Computed values

r2SCAN meta-GGA run on Li3Zr4F19 (space group P-1) finished: energy above hull = 21 meV/atom, cohesive energy = 5.54 eV/atom, density = 3.61 g/cm³
r2SCAN meta-GGA run on Sc3RuCu2 (space group P4/mmm) finished: field gradient Vzz (Ru) = 5.41 ×10²¹ V/m², field gradient's asymmetry (Ru) = 0.00, quadrupole coupling size (Ru) = 60.1 MHz, highest NQR line (Ru) = 18.0 MHz, field gradient Vzz (Cu) = -0.87 ×10²¹ V/m², field gradient's asymmetry (Cu) = 0.00
r2SCAN meta-GGA run on FeCo5Ge3 (space group P63/mcm) finished: elastic constant (C11) = 311 GPa, elastic constant (C12) = 168 GPa, elastic constant (C13) = 107 GPa, elastic constant (C33) = 315 GPa, elastic constant (C44) = 32.8 GPa
r²SCAN+rVV10 run on LaPoCl (space group P4/nmm) finished: band centre from the valence band top (filled shells, Cl 3p) = -4.80 eV
r²SCAN+rVV10 shifted to the HSE06 gap run on Ni3P2Se8 (space group P-3m1) finished: calculated onset above band gap = 0.04 eV, onset of direct absorption at 10 per μm = 1.93 eV, direct absorption at 589 nm = 16 per μm, efficiency of an ideal solar cell 0.5 μm thick by direct absorption = 30.6 %
r2SCAN meta-GGA run on Zr4PtAl (space group I422) finished: width of hyperbolic range = 0.00 eV, mean interband ε2 from 800 to 2500 nm = 63
r²SCAN+rVV10 run on VMoTe4 (space group Cm) finished: field gradient Vzz (V) = -3.63 ×10²¹ V/m², field gradient's asymmetry (V) = 0.40, quadrupole coupling size (V) = 4.57 MHz, highest NQR line (V) = 0.963 MHz, field gradient Vzz (Mo) = -6.73 ×10²¹ V/m², field gradient's asymmetry (Mo) = 0.97
r2SCAN meta-GGA run on Nb3RhC (space group Cmcm) finished: reflectance (450 nm) = 52 %, reflectance (550 nm) = 56 %, reflectance (633 nm) = 59 %, reflectance (650 nm) = 59 %
r2SCAN meta-GGA run on Rh5Ga2Si (space group Pbam) finished: shear modulus = 96.1 GPa, Young's modulus = 253 GPa, Poisson ratio = 0.31, density = 10.5 g/cm³, hydrostatic bulk modulus = 225 GPa, universal anisotropy index = 0.12
r2SCAN meta-GGA run on MgHfSn2 (space group R-3m), 119Sn Mössbauer spectrum finished: isomer shift against CaSnO3 or SnO2 (Sn) = 2.16 mm/s, quadrupole splitting (Sn) = 1.89 mm/s, field gradient Vzz (Sn) = -22.7 ×10²¹ V/m², field gradient's asymmetry (Sn) = 0.00
r2SCAN meta-GGA run on Mn3Co (space group Immm) finished: interband ε2 (0.5 eV) = 41, interband ε2 (0.75 eV) = 27, interband ε2 (1 eV) = 24, interband ε2 (1.25 eV) = 26, interband ε2 (1.5 eV) = 24, interband ε2 (2 eV) = 24
r2SCAN meta-GGA run on Sr3Ir2Sn4 (space group C2/m) finished: energy of formation = -0.60 eV/atom